Simulation summary

According to optB88-vdW//rev-vdW-DF2, the reaction Ru(cymene)(chd)* → Ru(cymene)* + chd* on Ru(10-15) precovered with 5.9 NH per nm² (1.69 nm² cell, chd: 1,3-cyclohexadiene, cymene: p-cymene) (remark: the same calculation in rev-vdW-DF2 missed its lab check on clean surfaces' barriers; the layer rearranges into a higher form than its reference, and a lower one may exist; the search may have missed a lower arrangement of the layer) has an energy of the activated complex relative to the reactant in the gas phase of -2.22 eV and a change in transition-state energy from the clean surface, with both energies relative to the gas of 2.89 eV.